Crystal; System; Method; Remark; Result
decomposition of adsorbed Mo(C2H5)Cl3 to adsorbed MoCl3 and adsorbed C2H5 on the Mo(110) surface; -; harmonic transition-state theory on r2SCAN+rVV10//rev-vdW-DF2; "the same calculation in rev-vdW-DF2 missed its lab check on barriers; a bond is so stretched that an adsorbate may be little more than its pieces; only an estimate, as no saddle converged"; "log10 of the forward rate constant in s⁻¹ at 200 °C 11.4; log10 of the forward rate constant in s⁻¹ at 300 °C 11.6; log10 of the forward rate constant in s⁻¹ at 400 °C 11.8"
amorphous In-Ga-Zn-O (In:Ga:Zn = 2:1:2); "O atom (bonded to 1 In and 3 Zn; 2.68 Å from the defect) at interstitial H (charge -1; as a hydroxyl; nearest metals Zn at 2.3 Å, Zn at 2.4 Å, In at 2.5 Å, In at 2.7 Å and In at 3.3 Å)"; HSE06 on r2SCAN geometries; "such values missed their lab check; a learned potential made the glass; metals trap two of the electrons, and in HSE06 such forms are almost never as stable as charge +1; includes a lasting rearrangement of the glass"; oxygen-17 quadrupolar coupling C_Q 3.70 MHz
[WOF6]2- + HF = [WF7(OH)]2- (aqueous); -; PBE0-D3(BJ)/SMD//B3LYP-D4 with no outer waters; not checked against measurements, and ωB97M-V/SMD's mean absolute error on binding constants is 8.1 log units; log Keq at 25 °C -16.6
amorphous In-Ga-Zn-O (In:Ga:Zn = 1:1:2); In atom (bonded to 4 O at 2.03 to 2.09 Å), pristine structure from quench run 4; LAK on r2SCAN geometries; "such values missed their lab check, which had only other elements; a learned potential made the glass"; nuclear quadrupole interaction constant C_Q(¹¹⁵In) 122 MHz
Rh_4 cluster on the clean Ta-terminated θ-TaN(0001) surface; non-reacted adsorption configuration; r2SCAN+rVV10; "this method missed its lab check; a larger cell may hold a lower, longer shape; the slab's magnetism may be an artefact"; energy of the heaped or upright form less the flat-lying form 3.92 eV
a-InGaZnO4 model prepared by cooling at 270 K/ps; "In atom (bonded to 6 O; 3.85 Å from the defect) at interstitial H (charge +1; as a hydroxyl; nearest metals Zn at 2.6 Å, Ga at 2.7 Å, In at 2.7 Å, Zn at 2.7 Å and Zn at 2.8 Å)"; DFT (r2SCAN); "not checked against measurements; a learned potential made the glass; without the cell's charged background, about 0.2 eV higher per unit of positive charge; with the core hole its sign may differ"; "initial-state ΔBE(In 1s) vs. the In mean in the defect-free film 0.10 eV; initial-state indium 1s core-electron binding energy minus that of the same atom without the defect 0.04 eV"
amorphous In-Ga-Zn oxide (In:Ga:Zn = 4:2:3); O atom (neighbours Ga at 1.96 Å (which has 5 O), Ga at 2.10 Å (5 O), In at 2.22 Å (6 O)), defect-free, quenched sample 1, 1 eV broadening, energy scale calibrated to ZnO's measured peak; r2SCAN with half a core hole; "such values missed their lab check; a learned potential made the glass"; "oxygen K-edge photoabsorption onset (defined by σ reaching 0.25 Mb) 531.69 eV; O K-edge XAS centroid (528–548 eV) 538.60 eV; location of the 1st of 3 maxima in the O K-edge absorption cross-section 533.7 eV; energy of the 2nd of 3 maxima in the oxygen K-edge X-ray absorption spectrum 539.4 eV; energy of the 3rd of 3 peaks in the O K-edge XAS spectrum 541.4 eV"
amorphous Al2O3 surface with an OH density of 7.2 nm⁻²; "MoCl5 adsorbed on a full inhibitor layer of 1-octanethiol (bound by OctSH + OH* → C8H17S* + H2O; 4.5 per nm²), 1.11 nm² surface unit cell"; r2SCAN+rVV10; "not checked against measurements; one patch of a glass that a learned potential made; the slab has a lower form"; non-dissociative adsorption energy (negative if bound) -0.52 eV